DFT results

FeY₃O₆ (Cmc2₁)
functional: PBE+U
atomic volume: 13.6 A^3/atom

GaPtOsMn (R3m), +1.5% uniaxial strain along [0001]
functional: PET-OMat-S (machine-learned potential)
atomic volume: 14.5 A^3/atom